## perovskite SrTiO3 with 4 Ba for Sr in 8 formula units, one quasi-random cell, (001) film at -3% biaxial strain, space group P42mc, pseudocubic axes a ≤ b
r2SCAN+rVV10 results
remark: not checked against measurements; for one orientation of the dopants; the cell is polar, so this may be a frozen ferroelectric's response; omits the quantum motion that keeps real SrTiO3 non-polar; includes local shifts around the defects
ionic polarization calculated from formal charges: 34.1 μC cm⁻²

## 3C-SiC (F-43m) with Te on 6.25% of the C sites (3.0×10²¹ cm⁻³), periodic array of neutral dopants, at the undoped r2SCAN lattice, no spin-orbit coupling
r²SCAN results
remark: the same calculation in HSE06 missed its lab check
calculated carrier-induced bandgap shift at matched electron density (undoped host, uniform neutralising background): -0.056 eV
Drude effective mass of the pure host with as many conduction electrons on a homogeneous positive background: 0.461 m0
bare free-carrier plasmon energy of the impurity-free host with the same number of added electrons in jellium: 4.25 eV